Calculated properties

Within DFT (LDA), monoclinic Pd2IrNiSi8 [P2/m] is found to have a calculated band gap of 0.00 eV.